Computed values

In2Si2O7 (space group C2/m) (+2.4% uniaxial strain along [100], other dimensions held) was studied in PBE+D3 (remark: doubtful), where its orientationally averaged effective hole mass (harmonic average) equals 2.536 m0.
trigonal Au3CsO2 (space group No. 164) was studied in GGA-PBE, where its orientationally averaged effective hole mass (harmonic average) equals 0.646 m0.
Within r²SCAN, cubic barium titanium oxide (remark: doubtful) is found to have an orientationally averaged effective hole mass (harmonic average) of 1.146 m0.
Within rVV10, monoclinic ordered W0.5Mo0.5Te1.25S0.25Se0.5 (space group No. 8) (+2.4% biaxial (100) strain at constant perpendicular cell length) is found to have an orientationally averaged effective hole mass (harmonic average) of 1.158 m0, an energy relative to the unstrained structure of 13.96 meV atom⁻¹ and a ⟨σ_∥⟩ (tension positive) of 3.660 GPa.
Within GGA-PBEsol, Sc2O3 (space group Pbcn) (on the lattice of Y2O3) is found to have an orientationally averaged effective hole mass (harmonic average) of 1.323 m0.
Within GGA-PBE, monoclinic Bi7Cs3Se12 (space group No. 8) (+2% strain along [100], no Poisson relaxation) is found to have an orientationally averaged effective hole mass (harmonic average) of 0.309 m0.
Within GGA-PBEsol, LaLuO3 (space group Pnma) is found to have an orientationally averaged effective hole mass (harmonic average) of 1.033 m0.
orthorhombic SnC2O6 (space group No. 21) was studied in LDA (remark: doubtful), where its orientationally averaged effective hole mass (harmonic average) equals 2.525 m0.
MgZnSeTe (space group Pmm2) was studied in r²SCAN, where its orientationally averaged effective hole mass (harmonic average) equals 0.384 m0.
wurtzite-stannite MnCu2GeS4 (sheared by +3% between the [001] and [100] axes) was studied in GGA-PBE (remark: doubtful: the gap is so narrow that the bands may be inverted), where its orientationally averaged effective hole mass (harmonic average) equals 0.327 m0.
tetragonal ordered W0.75Mo0.25O3 (space group No. 107) (biaxial ε_∥ = +1.5%, (100) plane) was studied in GGA-PBEsol (remark: doubtful), where its orientationally averaged effective hole mass (harmonic average) equals 1.829 m0.
α-PbO2-type SnO2 (space group Pbcn) was studied in LDA (remark: doubtful), where its orientationally averaged effective hole mass (harmonic average) equals 2.249 m0.
Within PBE+D2, wurtzite aluminum nitride (+2% uniaxial deformation along [0001]) is found to have an orientationally averaged effective hole mass (harmonic average) of 0.737 m0, an energy relative to the unstrained structure of 4.554 meV atom⁻¹ and a uniaxial stress (tension positive) of 7.069 GPa.
Within r²SCAN+D3(BJ), tetragonal V6Na3N11 (space group No. 100) (-3% strain along [100], no Poisson relaxation) is found to have an orientationally averaged effective hole mass (harmonic average) of 1.604 m0, an energy relative to the unstrained structure of 3.854 meV atom⁻¹ and a uniaxial stress (tension positive) of -2.991 GPa.
Within LDA, CsCdI2Br (space group C2) (remark: doubtful) is found to have an orientationally averaged effective hole mass (harmonic average) of 1.328 m0.
orthorhombic ordered BaZr0.5Ti0.5O3 (space group No. 25) was studied in vdW-DF-cx (remark: doubtful), where its orientationally averaged effective hole mass (harmonic average) equals 1.270 m0.